Simulation summary

zircon (ZrSiO<sub>4</sub>), Cd replacing Zr / r2SCAN meta-GGA / unpaired electron count at charge 0 0.0 / unpaired electron count at charge -1 1 / unpaired electron count at charge -2 0.0
Ge, Ag on a lattice site, at the measured lattice, charge -2, spin 1/2, about Cs symmetry, nucleus: Ge with 4 Ge at 2.45 to 2.46 Å, 4.01 Å from the atom with the most spin, mean of 2 alike / PBEsol on HSE06 geometries (remark: probably depends on the cell's size; sensitive to the k-mesh) / atomic spin population (Voronoi partitioning) 0.030 electrons
heavily Si-doped InAlP<sub>2</sub> (P-4m2) with 6.25% substitution on the In sublattice (6.8×10²⁰ cm⁻³), ordered alloy, periodic array of neutral dopants, at the undoped r2SCAN lattice, no spin-orbit coupling / LAK on r²SCAN geometries (remark: not checked against measurements; the sampled k-points may miss some valleys) / penetration of the Fermi level into the conduction band 0.206 eV
CHCCHCO on the Al/Ru-terminated (110) surface of RuAl / detailed balance with unit sticking on RPBE//rev-vdW-DF2 (remark: the same calculation in rev-vdW-DF2 missed its lab check on binding energies) / log10 k<sub>des</sub> (s⁻¹) at 200 °C -10.4 / log10 k<sub>des</sub> (s⁻¹) at 300 °C -5.1 / log10 k<sub>des</sub> (s⁻¹) at 400 °C -1.4
the reaction CH3CH(CH3)CH3* → CH3CH(CH2)CH3* + H* on Al-terminated D023-ZrAl3(110) / RPBE//rev-vdW-DF2 / transition-state energy referenced to the vapor-phase reactant 1.70 eV
Hf<sub>0.5</sub>Zr<sub>0.5</sub>O<sub>2</sub>:Ba (Pca2₁, 3.12% cation-site substitution, 1.56% of O sites vacant for charge balance), (111) film at 0% biaxial strain, one quasi-random Zr16Hf15BaO63 cell, lowest unconstrained path found for polarization reversal in 32 formula units / HSE06 on r²SCAN+rVV10 geometries (remark: not checked against measurements) / ferroelectric switching barrier 48.6 meV per formula unit
C (Fd-3m), Al_C at the (111) intrinsic stacking fault, charge 0, with its carrier, as in a heavily doped crystal / r²SCAN (VASP) / relaxation volume far from the fault 10.2 Å3
amorphous ternary oxide containing gallium and zinc in a mole ratio of 1 to 1, Ga atom (bonded to 4 O; 3.44 Å from the defect) at interstitial H (charge -1; as H on metal; nearest metals Ga at 1.5 Å, Zn at 2.1 Å, Ga at 2.7 Å, Zn at 2.9 Å and Ga at 3.1 Å) / r2SCAN meta-GGA (remark: such values missed their lab check; a learned potential made the glass; usually not the lowest form at this charge) / ⁷¹Ga C_Q 13.4 MHz / η<sub>Q</sub> 0.19
a-InGaZnO (In:Ga:Zn = 2:2:1), In atom (bonded to 5 O; 2.80 Å from the defect) at interstitial H (charge -1; as a hydroxyl; nearest metals In at 2.6 Å, Ga at 2.7 Å, In at 2.8 Å, Ga at 2.8 Å and In at 2.8 Å) / HSE06 on r²SCAN geometries (remark: such values missed their lab check, which had only other elements; a learned potential made the glass; metals trap two of the electrons, and in HSE06 such forms are almost never as stable as charge +1; includes a lasting rearrangement of the glass) / indium-115 quadrupolar coupling C_Q 185 MHz
Ru(0001) (clean surface), N atom (bonded to 2 C and W, and to Ru of the surface) of intact adsorbed W(NtBu)2(NMe2)2, coverage 0.63 per nm² / r²SCAN ΔSCF on r²SCAN+rVV10 geometries (remark: its lab check passed, but had no case like this; partly dissociated, with a bond stretched by over 18%; at best metastable, as a reacted form is lower) / E<sub>B</sub>(N 1s) (E<sub>F</sub> = 0, calibrated to one experimental line) 398.02 eV
reaction Si3H8* → SiH3SiH2* + SiH3* on Si-terminated PtSi(011) (axes b < a < c) precovered with 3.8 CH3 per nm², 1.58 nm² cell / RPBE//rev-vdW-DF2 (remark: not checked against measurements) / ΔE<sub>rxn</sub> (species adsorbed separately) -1.22 eV
α-quartz GeO<sub>2</sub>, defect pair of the H interstitial and the H interstitial, charge +1, spin 1/2, about C1 symmetry, nucleus: O with 1 H at 0.98 Å and 2 Ge at 1.85 to 1.99 Å, 1.99 Å from the atom with the most spin / HSE06 hybrid DFT (remark: this charge is never the stable one) / ¹⁷O hyperfine coupling (A<sub>xx</sub> + A<sub>yy</sub> + A<sub>zz</sub>)/3 -44.9 MHz / electron–nuclear dipolar coupling constant T for ¹⁷O (A∥ = A<sub>iso</sub> + 2T) -4.18 MHz / eQV_zz/h at the ¹⁷O nucleus 8.55 MHz / quadrupolar asymmetry parameter η<sub>Q</sub> 0.34 / atomic spin population (Voronoi partitioning) 0.026 electrons / s-orbital spin population in the atom's PAW sphere 0.005 electrons
intermetallic AuAl<sub>2</sub> (Fm-3m), substrate-free layer, 2.97 nm thick, parallel to the (110) plane, 14 atomic layers / PBEsol + non-self-consistent spin-orbit coupling on rescaled r²SCAN geometries / DOS at E<sub>F</sub> 0.328 states/(eV atom)
unsupported ML h-BN, one impact of a neutral 35 eV Ar atom, incident along the normal, aimed at a point 0.1 Å from the highest B atom, on a line that passes 0.10 Å from B at the top and 1.38 Å from N at the top, slab at 0 K, at the moment of the greatest force on the projectile / r²SCAN molecular dynamics (remark: one trajectory, not a mean) / force F exerted on the projectile 47.1 eV/Å / d(projectile–nearest B) 1.31 Å / signed depth of the projectile from the uppermost host atom (positive downward) -1.06 Å / instantaneous projectile kinetic energy 10.71 eV
Mn-doped ZnO (P63mc, 6.25% of Zn sites substituted, 2.6×10²¹ cm⁻³), periodic array of neutral dopants, at the undoped r2SCAN lattice, no spin-orbit coupling / r2SCAN meta-GGA (remark: not checked against measurements) / electron–dopant scattering potential (rms matrix element × cell volume) for states 0.60 Å⁻¹ apart and 1.05 eV from the band edge 23 eV Å³
gas-phase dissociative electron attachment e⁻ + Nb(iPr)F<sub>4</sub> → NbF<sub>4</sub> + iPr⁻ / r²SCAN-D4//ωB97X-D3(BJ) (remark: not checked against measurements) / thermochemical threshold at 0 K 2.51 eV